Crystal & Space group & Theory & Remark & Result \\
\hline
cobalt scandium oxide CoScO$_{3}$ & Pnma, no. 62 & r²SCAN+U & - & volume 9.3 Å3/atom \\
C8H17BrN2 & P21 & r²SCAN+rVV10 & - & occupation n_2p per C atom 3.0; DOS-weighted average of E − E$_{VBM}$ over occupied C 2p states -5.43 eV; occupation n_1s per H atom 0.7; DOS-weighted average of E − E$_{VBM}$ over occupied H 1s states -5.55 eV; occupation n_2p per N atom 3.2; DOS-weighted average of E − E$_{VBM}$ over occupied N 2p states -5.60 eV \\
SrLaTa2O3N3 & P1 & r²SCAN shifted to the HSE06 gap & - & calculated E$_{onset}$ − E$_{g}$ 0.32 eV; photon energy at which the direct absorption coefficient reaches 10 μm⁻¹ 3.18 eV; coefficient of direct absorption for 589 nm light 0.095 per μm; photovoltaic efficiency limit of a 0.5 μm film from direct optical transitions 14.5 % \\
MoNi$_{12}$Zn$_{3}$ intermetallic & P4/mmm, no. 123 & DFT-r2SCAN & - & volume 11.1 Å3/atom \\
FeCo$_{5}$Ga$_{4}$ intermetallic & P4/mmm, no. 123 & DFT-r2SCAN & - & interband imaginary permittivity ε″ at 3 eV 12; interband imaginary permittivity ε″ at 5 eV 9.0 \\
Sr$_{5}$LaZn$_{6}$ intermetallic & Cmmm, no. 65 & DFT-r2SCAN & - & compression modulus 31 GPa \\
Ni$_{5}$P$_{4}$O$_{16}$ & P-1, no. 2 & r²SCAN+U & - & rigidity modulus 43.0 GPa; Young modulus 110 GPa; Poisson's ratio 0.27; volumetric mass density 3.91 g cm⁻³; modulus of hydrostatic compression 72.7 GPa; universal anisotropy index A^U 2.0 \\
ReTl$_{2}$Br$_{2}$F$_{4}$ & C2/m, no. 12 & DFT-HSE06 & - & calculated smallest direct gap 3.22 eV \\
BiBa$_{6}$As$_{2}$Cl$_{3}$ & C2/m, no. 12 & r²SCAN+rVV10 & - & occupation n_4s per As atom 1.8; DOS-weighted average of E − E$_{VBM}$ over occupied As 4s states -8.86 eV; occupation n_4p per As atom 5.0; DOS-weighted average of E − E$_{VBM}$ over occupied As 4p states -0.94 eV; occupation n_3p per Cl atom 5.8; DOS-weighted average of E − E$_{VBM}$ over occupied Cl 3p states -5.13 eV \\
TeSe$_{2}$ & P2$_{1}$, no. 4 & DFT-HSE06 & - & calculated smallest direct gap 1.66 eV; calculated band gap including spin-orbit coupling 1.26 eV; calculated lowest direct bandgap including spin-orbit interaction 1.56 eV \\
NaGeO$_{5}$P & C2/c, no. 15 & DFT-HSE06 & - & calculated smallest direct gap 5.81 eV; calculated band gap including spin-orbit coupling 5.66 eV \\
Sr2Mg2Pd & C2/c & DFT-r2SCAN & - & elastic stiffness constant C$_{46}$ 2.5 GPa \\
Zr$_{3}$SiC$_{2}$ & P6$_{3}$/mmc, no. 194 & DFT-r2SCAN & - & compression modulus 175 GPa \\
DyCo3Ga2 & P6/mmm & DFT-r2SCAN & - & occupation n_4p per Ga atom 2.5; centre of gravity of the occupied Ga 4p states with respect to the Fermi energy -3.67 eV \\
palladium gallium germanide Pd$_{7}$GaGe$_{2}$ & I4/mmm, no. 139 & DFT-r2SCAN & - & unscreened plasma frequency 4.46 eV; rms band velocity at the Fermi level 6.26 ×10⁵ m/s; figure of merit ρ$_{0λ}$ 16.6 ×10⁻¹⁶ Ω m²; minimum plasma frequency 4.18 eV; maximum plasma energy ħω_p 4.97 eV; electrical resistivity times electron mean free path (ρ·λ) for transport along the best axis 13.1 ×10⁻¹⁶ Ω m² \\
WCo3 & Pm-3m & DFT-r2SCAN & metallic, and in good metals electrons carry most of the heat & ratio of bulk modulus to shear modulus 1.83; speed of sound (longitudinal) 6.20 km s⁻¹; shear wave velocity 3.48 km s⁻¹; average acoustic velocity 3.87 km s⁻¹; Debye temp. 514 K; amorphous limit of the lattice thermal conductivity 1.5 W/(m K) \\
pyroxene MnSrGe$_{2}$O$_{6}$ & - & r²SCAN+U & - & strontium electric field gradient (V$_{zz}$) 7.02 ×10²¹ V/m²; EFG asymmetry parameter η at the Sr site 0.24; size of the Sr NMR quadrupolar coupling C$_{Q}$ 51.8 MHz; Sr NQR frequency ν$_{NQR}$ (highest line) 8.59 MHz; manganese electric field gradient (V$_{zz}$) 1.28 ×10²¹ V/m²; EFG asymmetry parameter η at the Mn site 0.92 \\
rhodium titanium antimonide Rh$_{2}$TiSb & I4/mmm, no. 139 & DFT-r2SCAN & - & real part of the dielectric function at 633 nm 9.9; imaginary part of the dielectric function at 633 nm 23 \\
Sr$_{2}$Cu$_{5}$Al$_{5}$ intermetallic & Amm2, no. 38 & DFT-r2SCAN & - & ΔH$_{f}$ -0.28 eV/atom \\
K3CuCd2F9 & C2/m & r²SCAN+U & - & ΔH$_{f}$ -2.60 eV/atom \\
TlUCl5 & C2/c & r²SCAN+U & - & electron density-of-states effective mass 22 m₀; N$_{C}$ (300 K) 2.5e+21 cm^-3; gap to the next-higher conduction band in the same spin channel 0.28 eV; hole DOS mass m$_{dh}$ 15 m₀; effective DOS N$_{v}$ (T = 300 K) 1.5e+21 cm^-3; energy separation to the next valence band of the same spin 0.00 eV \\
Ti8In4CN3 & P-3m1 & DFT-r2SCAN & - & unscreened plasma frequency 2.81 eV; rms band velocity at the Fermi level 2.80 ×10⁵ m/s; figure of merit ρ$_{0λ}$ 21.3 ×10⁻¹⁶ Ω m²; minimum plasma frequency 1.89 eV; maximum plasma energy ħω_p 3.17 eV; electrical resistivity times electron mean free path (ρ·λ) for transport along the best axis 16.1 ×10⁻¹⁶ Ω m² \\
Ba8Bi4O17 & Cm & DFT-r2SCAN & - & occupation n_5p per Ba atom 5.9; DOS-weighted average of E − E$_{VBM}$ over occupied Ba 5p states -11.61 eV; occupation n_6s per Bi atom 1.2; DOS-weighted average of E − E$_{VBM}$ over occupied Bi 6s states -8.97 eV; occupation n_6p per Bi atom 1.2; DOS-weighted average of E − E$_{VBM}$ over occupied Bi 6p states -4.13 eV \\
Cs3Sm2AcSe6 & C2/m & r²SCAN+rVV10 shifted to the HSE06 gap & - & n(0) 2.24; ion-clamped dielectric constant 5.02; RI at 589 nm 2.38; long-wavelength Δn 0.077; Δn(589 nm) 0.107; V-number 11 \\
Ta$_{6}$Mo$_{5}$Ga intermetallic & Immm, no. 71 & DFT-r2SCAN & - & minimum tantalum–molybdenum bond distance d$_{min}$ 2.75 angstrom; minimum tantalum–gallium bond distance d$_{min}$ 2.82 angstrom \\
YRhSn & Pnma & DFT-r2SCAN & - & colour parameter L* 74; CIELAB red-green coordinate a* -1; CIE b* 5; C* value in CIELAB color space 5 \\
strontium magnesium iridium oxide Sr$_{2}$MgIrO$_{6}$ & I4/m, no. 87 & DFT-r2SCAN & - & asymptotic Curie temperature -418 K \\
Au2SnBi & R-3m & DFT-r2SCAN & - & mean Bader effective charge Q$_{B}$ of Au -0.69 e; mean Bader effective charge Q$_{B}$ of Sn 0.78 e; mean Bader effective charge Q$_{B}$ of Bi 0.61 e \\
CaW2B6 & Immm & DFT-r2SCAN & - & colour parameter L* 73; CIELAB red-green coordinate a* 0.00; CIE b* 5; C* value in CIELAB color space 5 \\
CrMn$_{4}$Ga intermetallic & C2/m, no. 12 & DFT-r2SCAN & - & occupation n_4p per Ga atom 3.0; centre of gravity of the occupied Ga 4p states with respect to the Fermi energy -3.57 eV \\
PdB$_{2}$O$_{4}$ & I-42d, no. 122 & DFT-r2SCAN & - & elastic stiffness constant C$_{11}$ 420 GPa; elastic stiffness constant C$_{12}$ 108 GPa; elastic stiffness constant C$_{13}$ 108 GPa; elastic stiffness constant C$_{33}$ 362 GPa; elastic stiffness constant C$_{44}$ 112 GPa; elastic stiffness constant C$_{66}$ 87.8 GPa \\
FeRh$_{5}$Cu$_{2}$ intermetallic & I4/mmm, no. 139 & DFT-r2SCAN & - & elastic stiffness constant C$_{11}$ 322 GPa; elastic stiffness constant C$_{12}$ 178 GPa; elastic stiffness constant C$_{13}$ 188 GPa; elastic stiffness constant C$_{33}$ 275 GPa; elastic stiffness constant C$_{44}$ 136 GPa; elastic stiffness constant C$_{66}$ 128 GPa \\